Calculated properties

According to r2SCAN, the Sc3RuC4/In2AsP(110) contact has an interfacial energy γ of -0.05 J m⁻².